{"formula": "Ti3Ir", "sg": "Immm", "case": "neutral Ti-on-Ir antisite, 36-atom cell, Ti-rich", "xc": "DFT-PBEsol", "formation energy [eV]": 0.33}
{"formula": "(010) Al3PAs2 surface", "sg": "Cmc2_1", "case": "film thickness 10.3 Å", "xc": "DFT-PBEsol", "valence band maximum below the vacuum level [eV]": 5.48}
{"formula": "LaCoC", "sg": "P21/c", "xc": "OFR2", "D(E) averaged from about 0.4 eV below to about 0.4 eV above EF [states/eV per atom]": 0.518}
{"formula": "Li2CsSb", "sg": "Pmmn", "xc": "hybrid DFT (HSE06)", "computed min. direct gap [eV]": 1.403}
{"formula": "Sn6GeSi5", "sg": "Pm", "case": "neutral Sn vacancy (site 2 of 6), 24-atom cell", "xc": "optB88-vdW", "D(E) averaged from about 0.4 eV below to about 0.4 eV above EF [states/eV per atom]": 0.227}
{"formula": "6H-BaFeO3", "sg": "P63/mmc", "case": "Rh substituting for Fe (site 1 of 2), 1 in 6", "xc": "DFT (LDA)", "remark": "doubtful: it includes the strain energy of another functional's geometry", "substitutional energy [eV]": 2.25}
{"formula": "ZnHg2Cd3Te6", "sg": "Pm", "case": "neutral cadmium antisite on the tellurium site (site 1 of 6), periodic cell with 24 atoms", "xc": "HSE12s", "computed largest eigenvalue gap in the neighborhood of the Fermi level [eV]": 0.499, "computed gap between the highest occupied and lowest unoccupied levels [eV]": 0.499}
{"formula": "(100) Pt6Y2Si surface", "sg": "C2/m", "case": "film thickness 9.3 Å", "xc": "hybrid DFT (HSE06)", "D(E) averaged from about 0.2 eV below to about 0.2 eV above EF [states/eV per atom]": 0.413}
{"formula": "LuPd4", "sg": "I4/m", "xc": "hybrid DFT (HSE06)", "D(E) averaged from about 0.4 eV below to about 0.4 eV above EF [states/eV per atom]": 0.289}
{"formula": "RuMo2TiN4", "sg": "P-3m1", "xc": "r²SCAN+SOC", "D(E) averaged from about 0.4 eV below to about 0.4 eV above EF [states/eV per atom]": 0.601}
{"formula": "La2MgCa", "sg": "P4mm", "xc": "BEEF-vdW", "D(E) averaged from about 0.2 eV below to about 0.2 eV above EF [states/eV per atom]": 1.299, "avg. Fermi velocity vF [10⁵ m/s]": 2.628}
{"formula": "(110) CsCl-type AlY surface", "case": "film thickness 7.6 Å", "xc": "HSEsol", "remark": "doubtful: it includes the strain energy of another functional's geometry", "surface energy per unit area [J/m²]": 1.33}